Computed values

L11 PtCu [R-3m], neutral Cu-on-Pt antisite, 32-atom cell
functional: PBEsol
mean outward shift of the defect site's first shell of neighbours: -0.026 Å
largest shift of a host atom: 0.030 Å

SnGeO4 [Cmmm], (010) surface plane, d_slab = 13.1 Å
functional: PW91
electron affinity: 6.50 eV

Ga3SbTe6, 2D form
functional: PBE
mean distance to the nearest neighbour: 2.687 Å
height between the outermost atoms: 8.451 Å
lattice constant a: 4.200 Å
lattice constant b: 6.974 Å
mean distance from Ga to its 6 nearest neighbours: 3.002 Å

In3SbP2 [I-4m2]
functional: PBE
bulk modulus: 50 GPa

Heusler Ni2MnSn, (110) surface plane, d_slab = 4.3 Å
functional: LDA
magnetic moment: 1.12 μB/atom

Bi2Te2Se [R-3m]
functional: SCAN
remark: doubtful: it includes the strain energy of another functional's geometry
formation energy: -0.22 eV/atom
experiment: formation enthalpy -112 kJ/mol

matlockite-type bismuth chloride oxide
functional: PBE+D3(BJ)
lattice constant a: 3.907 Å
lattice constant c: 7.330 Å
density: 7.729 g/cm³
mean distance to the nearest neighbour: 2.576 Å
mean distance from Cl to its 18 nearest neighbours: 3.455 Å
experiment: a = 3.892, c = 7.376 Å (tetragonal, powder, XRD), density 7.72 g/cm³ (288 K)

KAgSb2S4 [C2], (100) surface plane, d_slab = 13.6 Å
functional: r2SCAN
mean distance to the nearest neighbour: 2.538 Å
distance between the film's outermost nuclei: 13.13 Å
shortest distance between two atoms: 2.419 Å

K6Cl5Br [P2/m]
functional: HSE06@PBE
calculated widest gap near the Fermi level: 5.815 eV
calculated gap between filled and empty levels: 5.815 eV

Cd4MnTe5 [I-4], Cd_Te[0] (next to 4 Cd), 30-site supercell
functional: HSE06
net spin moment of the cell: 13 μB
largest spin moment on one atom: 4.416 μB

LiBiBa6N2 [P-6m2]
functional: PBEsol
density: 5.070 g/cm³
mean distance to the nearest neighbour: 2.914 Å
lattice constant a: 7.772 Å
lattice constant c: 6.686 Å
mean distance from Li to its 12 nearest neighbours: 4.005 Å
mean distance from Bi to its 12 nearest neighbours: 3.999 Å

ZrTi4N5 [I4/m], neutral N vacancy (next to 5 Ti and 1 Zr), 30-atom cell
functional: PBEsol
density of states within about 0.4 eV of the Fermi level: 0.432 states/eV per atom

NbW3Se3S5 [Pm]
functional: GFN1-xTB (tight binding)
remark: doubtful: it relaxed to a cell whose proportions differ from the given one's by over 8%
density of states within about 0.4 eV of the Fermi level: 0.419 states/eV per atom
energy of mixing from NbW3Se8 and NbW3S8 in the Pm structure: -31.01 meV/atom

IrCo4 [C2/m]
functional: PBE
density of states within about 0.2 eV of the Fermi level: 1.435 states/eV per atom
spin polarisation near the Fermi level: -38.68 %
largest spin moment on one atom: 1.650 μB

GdPt3 [Pm-3m]
functional: rev-vdW-DF2+U
density of states within about 0.2 eV of the Fermi level: 0.662 states/eV per atom
mean Fermi velocity: 4.171 10⁵ m/s
spin polarisation near the Fermi level: -2.24 %
largest spin moment on one atom: 6.878 μB

chalcopyrite silver thiogallate, (110) surface plane, d_slab = 10.2 Å
functional: PW91
ionization potential: 6.00 eV

W3S4Se2 [Cm]
functional: PBE+D3(BJ)
formation energy: -0.83 eV/atom

MgAl3B8 [Pmmm], neutral C interstitial, 48-atom cell
functional: PBE
density of states within about 0.4 eV of the Fermi level: 0.106 states/eV per atom

In4AsSb3 [P-4m2], V_As[0], 32 atoms per supercell, pure elements as reference
functional: PBE
remark: doubtful
formation energy: 1.97 eV

HfTaNbC3 [I4mm], Sn substituting for Nb, 1 in 5
functional: PET-OMAD-S (machine-learned potential)
substitution energy: 5.21 eV

InGaAl2N4 [P3m1], Mg_Ga, 1 in every 4 substituted
functional: PBEsol
lattice constant a: 3.226 Å
lattice constant c: 10.62 Å
mean distance from the doped site to its 4 nearest neighbours: 2.049 Å
change in volume per atom: 0.675 %

lanthanum silver oxysulfide [P4/nmm], (100) surface plane, d_slab = 12.3 Å
functional: PBEsol
ionization potential: 3.94 eV

WMoSe4, Ta_W in a sheet, 1 in every 6 substituted
functional: PBE
remark: doubtful
substitution energy: -0.65 eV

BaZrTe6 [Amm2], sheet, 1 layer
functional: PBE+D3(BJ)
formation energy: -0.63 eV/atom